DFT results

When a lead dopant on an aluminum site (Pb<sub>Al</sub>) (site 3 of 3) in Al<sub>4</sub>CO<sub>4</sub> (Cmc2<sub>1</sub>) (with 6.25% lead) is calculated with HSE06, the lattice constant a is 5.798 Å, the lattice constant b is 8.587 Å, the lattice constant c is 9.197 Å, the mean distance from the doped site to its 4 nearest neighbours is 2.259 Å and the change in volume per atom is 2.613 %.

We ran PBEsol on a platinum dopant on a silicon site (Pt<sub>Si</sub>) in A15 Nb<sub>3</sub>Si (1-in-8 replacement) and found that its density of states within about 0.4 eV of the Fermi level is 0.976 states/eV per atom.

When the (101) surface of Rh<sub>5</sub>NbMg<sub>4</sub> (P4/mmm) (12.2 Å thick layer) is calculated with r²SCAN+D3(BJ), the calculated band gap is 0.00 eV.

We ran r²SCAN+D3(BJ)-ATM on Al<sub>2</sub>Nb<sub>2</sub>Ti<sub>3</sub>C<sub>3</sub> (R-3m) and found that its density of states within about 0.4 eV of the Fermi level is 0.333 states/eV per atom.

We ran PBEsol on a neutral copper-on-nickel antisite (Cu<sub>Ni</sub>) in Al<sub>3</sub>CuNi (R3m) (35-atom supercell) and found that its density of states within about 0.4 eV of the Fermi level is 0.355 states/eV per atom.

When Ga<sub>2</sub>CdGeN<sub>4</sub> (I-42m) is calculated with PBEsol, the volume is 12.2 Å³ per atom.

When the (010) surface of FeSc<sub>2</sub>Si<sub>2</sub> (C2/m) (5.9 Å thick layer) is calculated with HISS (remark: doubtful), the work function is 4.05 eV.

When the (11-20) surface of La2NiTiO6 (R-3) (11.1 Å film) is calculated with HISS (remark: not the ground state), the largest spin moment on one atom is 1.757 μB.

When Al<sub>6</sub>AuPd<sub>5</sub> (P2/m) is calculated with PBEsol, the elastic Debye temperature is 343.3 K.

We ran LDA on the (100) surface of Ag<sub>5</sub>Pt<sub>2</sub> (C2/m) (8.9 Å thick layer) and found that its work function is 5.35 eV.

When a neutral zinc-on-ruthenium antisite (Zn<sub>Ru</sub>) in ZnRuHf<sub>2</sub> (P4/mmm) (32-atom supercell) is calculated with PBEsol, the density of states within about 0.4 eV of the Fermi level is 0.457 states/eV per atom.

We ran HISS on the neutral hydrogen interstitial (H<sub>i</sub>) in Zr<sub>4</sub>N<sub>3</sub> (C2/m) (42-atom supercell) and found that its density of states within about 0.4 eV of the Fermi level is 0.300 states/eV per atom.

When a gold dopant on a silicon site (Au<sub>Si</sub>) (site 3 of 3) in β′-Mg<sub>9</sub>Si<sub>5</sub> (1-in-10 replacement) is calculated with HISS, the density of states within about 0.4 eV of the Fermi level is 0.178 states/eV per atom.

We ran HSE06 on the (001) surface of CoGeTe (Pbca) (16.5 Å film) and found that its mean distance to the nearest neighbour is 2.391 Å, its distance between the film's outermost nuclei is 14.91 Å and its shortest distance between two atoms is 2.268 Å.

We ran LDA on IrGa2 (P-62m) and found that its density of states within about 0.4 eV of the Fermi level is 0.327 states/eV per atom.

We ran optB88-vdW on CuPdZrMg (F-43m) and found that its density of states within about 0.2 eV of the Fermi level is 0.821 states/eV per atom and its mean Fermi velocity is 3.819 10⁵ m/s.

We ran r²SCAN+D4+SOC on a freestanding sheet of AlAsSiS (P3m1) (1-layer-thick film) (remark: doubtful) and found that its ionization energy is 5.91 eV.

We ran LDA on Bi substituting for Zr in ZrS (P4/nmm) (1 in 16) and found that its density of states within about 0.4 eV of the Fermi level is 0.593 states/eV per atom.

When Ag<sub>2</sub>RhMg<sub>6</sub> (P-3m1) is calculated with PET-MAD-S 1.6 (machine-learned potential), the shear modulus (Hill average) is 25.69 GPa, the Young's modulus (Hill average) is 67.45 GPa, the elastic constant C11 is 117.9 GPa, the elastic constant C12 is 46.25 GPa, the elastic constant C13 is 20.31 GPa and the elastic constant C33 is 131.5 GPa.

When the (0001) surface of Al<sub>3</sub>Ir (P6<sub>3</sub>/mmc) (11.6 Å thick layer) is calculated with rMS-RPBEl, the density of states within about 0.2 eV of the Fermi level is 0.515 states/eV per atom.

We ran r²SCAN+rVV10 on Cr<sub>6</sub>ScGe<sub>6</sub> (P6/mmm) and found that its density of states within about 0.4 eV of the Fermi level is 0.676 states/eV per atom.

When the (100) surface of BaRhPtIn2 (P4/nmm) (7.0 Å film) is calculated with optB88-vdW, the density of states within about 0.2 eV of the Fermi level is 0.505 states/eV per atom.

We ran r2SCAN on V<sub>2</sub>TiZrN<sub>4</sub> (R-3m) and found that its lattice constant a is 3.018 Å and its lattice constant c is 58.84 Å.

When Pb substituting for Sn in Ba3Sn2O7 (I4/mmm) (1 in 4) is calculated with r²SCAN+rVV10 (remark: doubtful: it includes the strain energy of another functional's geometry), the substitution energy is 2.94 eV.

We ran PBEsol on Sc<sub>6</sub>Sb<sub>3</sub>AsSe<sub>2</sub> (C2/m) and found that its formation energy is -1.30 eV per atom.

We ran r2SCAN on InRu<sub>3</sub>Ta<sub>2</sub> (P4/mmm) and found that its density of states within about 0.4 eV of the Fermi level is 0.760 states/eV per atom.

When an indium dopant on a zinc site (In<sub>Zn</sub>) in ZnCu<sub>3</sub>Ni<sub>4</sub> (I4/mmm) (1-in-4 replacement) is calculated with BEEF-vdW (remark: doubtful: it includes the strain energy of another functional's geometry), the substitution energy is 0.13 eV.

When the (11-20) surface of CuAg<sub>3</sub> (R-3m) (12.7 Å thick layer) is calculated with HSE06, the work function is 3.97 eV.

We ran HSE06 on Bi substituting for Cu in CuPN2 (I-42d) (1 in 8) and found that its calculated widest gap near the Fermi level is 1.842 eV, its calculated gap between filled and empty levels is 0.504 eV, its net spin moment of the cell is 0.000 μB and its largest spin moment on one atom is 0.000 μB.

We ran MACE-MPA-0 (machine-learned potential) on HgS (Cmc21) and found that its shear modulus (Hill average) is 14.95 GPa, its Young's modulus (Hill average) is 40.60 GPa, its Poisson's ratio (Hill average) is 0.358, its longitudinal speed of sound in a polycrystal is 3.080 km/s, its transverse speed of sound in a polycrystal is 1.450 km/s and its elastic Debye temperature is 161.6 K. Experimentally, HgS (cinnabar, P3121) has a longitudinal speed of sound of 2.4 km/s and a transverse speed of sound of 1.27 km/s. Experimentally, HgS (phase not stated) has a Debye temperature of 152 K (calorimetric, extrapolated to 0 K).

When the (010) surface of PdV<sub>4</sub> (Fmmm) (4.2 Å thick layer) is calculated with PET-OMat-S (machine-learned potential), the surface energy is 2.22 J/m².

When Bi<sub>3</sub>SbS<sub>8</sub> (Cm) is calculated with MACE-MPA-0 (machine-learned potential) (remark: doubtful: it includes the strain energy of another functional's geometry), the energy of mixing from BiS2 and SbS2 in the C2/m structure is 3.786 meV/atom.